We ran harmonic transition-state theory on optB88-vdW//rev-vdW-DF2 on the reaction of AlF* with H* forming Al* and HF* on Al/Ru-terminated RuAl(110) (remark: the same calculation in rev-vdW-DF2 missed its lab check on barriers) and found that its log10 of the forward rate coefficient in s⁻¹ per surface site at 200 °C, for unit coverages of the reactants is -11.8, its log10 of the forward rate coefficient in s⁻¹ per surface site at 300 °C, for unit coverages of the reactants is -7.4, its log10 of the forward rate coefficient in s⁻¹ per surface site at 400 °C, for unit coverages of the reactants is -4.3 and its log10 kb (s⁻¹ per site, unit coverages) at 300 °C is 12.4.

When a Zn atom (neighbours O at 1.94, 2.00 and 2.02 Å; H at 1.61 Å; nearest metal In at 2.85 Å; 1.61 Å from the defect) at an O vacancy with one H 4.0 Å away (charge -1; as H on metal; the missing O was bonded to 4 Zn; the metals nearest to the vacant site are In at 1.9 Å, Zn at 2.0 Å, Zn at 2.0 Å, Zn at 2.0 Å and In at 3.2 Å) in a-In-Zn-O (cation ratio In:Zn = 1:5) is calculated with r2SCAN ΔSCF (remark: not checked against measurements; a learned potential made the glass; it may ionize in a larger cell; metals trap two of the electrons, and in HSE06 such forms are almost never as stable as charge +1; without the cell's charged background, about 0.2 eV higher per unit of positive charge), the core-electron binding energy shift ΔCEBE of Zn 2p from the Zn mean in the defect-free film is -0.09 eV.